DFT results

Within PBEsol, an Al-for-Si substitution in tetragonal CaMnSi [P4/nmm] (12.5% Al substitution) is found to have a mean density of states in a window of roughly ±0.4 eV centred on EF of 0.778 states/eV per atom, a spin polarization around the Fermi energy of -18.53 %, a total magnetic moment per cell of 14.44 Bohr magnetons and a max. atomic spin moment ms of 2.028 Bohr magnetons. Within PBEsol, Zr2CSn MAX phase is found to have a mean density of states in a window of roughly ±0.4 eV centred on EF of 0.358 states/eV per atom. Within PBEsol, a Zn-for-Si substitution (4-fold site) in rhombohedral CoNiSi4 [R-3m] (sublattice concentration 1/16) is found to have a mean density of states in a window of roughly ±0.4 eV centred on EF of 0.258 states/eV per atom. An In-for-Mg substitution in rhombohedral MgSnAs2 [R3m] (sublattice concentration 1/7) was studied in PBEsol (remark: doubtful), where its mean density of states in a window of roughly ±0.4 eV centred on EF equals 0.133 states/eV per atom. Within rVV10, a neutral O-site vacancy (site 4 of 4) in orthorhombic CdSn5O6 [Pmm2] (24 atoms/cell) is found to have a mean density of states in a window of roughly ±0.4 eV centred on EF of 0.139 states/eV per atom. Within PBEsol, a neutral Sb-site vacancy in rhombohedral Ti3W3Sb2 [R32] (32 atoms/cell) is found to have a mean density of states in a window of roughly ±0.4 eV centred on EF of 0.768 states/eV per atom. A La-for-Th substitution in cubic thorium hexaboride [Pm-3m] (sublattice concentration 1/4) was studied in PBEsol (remark: doubtful: the k-mesh, or the interpolation on it, may be too coarse), where its mean density of states in a window of roughly ±0.4 eV centred on EF equals 0.224 states/eV per atom. Within PBEsol, Co substituting for Cu in lautite (CuAsS) [Pnma] (1 in 8) is found to have a mean density of states in a window of roughly ±0.4 eV centred on EF of 0.199 states/eV per atom, a spin polarization around the Fermi energy of -40.38 %, a total magnetic moment per cell of 1.731 Bohr magnetons and a max. atomic spin moment ms of 1.393 Bohr magnetons. hexagonal Ti6SeS5 [P-6m2] was studied in LDA (remark: doubtful: the average over energy may be far from the value at the Fermi level itself, and can even change the other way), where its mean density of states in a window of roughly ±0.4 eV centred on EF equals 0.577 states/eV per atom. A B-for-C substitution in Nb2SC MAX phase [P63/mmc] (sublattice concentration 1/8) was studied in PBEsol, where its mean density of states in a window of roughly ±0.4 eV centred on EF equals 0.421 states/eV per atom. Within LDA, rhombohedral InBP2 [R3m] (remark: doubtful) is found to have a mean density of states in a window of roughly ±0.4 eV centred on EF of 0.098 states/eV per atom. Within PBE+D3(BJ), monoclinic NbW2MoS8 [Cm] is found to have a mean density of states in a window of roughly ±0.4 eV centred on EF of 0.230 states/eV per atom. Within LAK, cubic Ta3Sb [Pm-3n] is found to have a mean density of states in a window of roughly ±0.4 eV centred on EF of 0.402 states/eV per atom. Within PBE, a Zr-for-Ti substitution (site 2 of 4) in rhombohedral Ti7CN6 [R-3m] (4.76% Zr substitution) is found to have a mean density of states in a window of roughly ±0.4 eV centred on EF of 0.379 states/eV per atom. Within r²SCAN, monoclinic Mo9B5P [C2/m] (two widely spaced dopants) is found to have a mean density of states in a window of roughly ±0.4 eV centred on EF of 0.559 states/eV per atom and an E(pair) − E(isolated defects) of -0.090 eV. A neutral Ti-site vacancy in monoclinic TiMoSi4 [P2/c] (24 atoms/cell) was studied in PBEsol, where its mean density of states in a window of roughly ±0.4 eV centred on EF equals 0.364 states/eV per atom.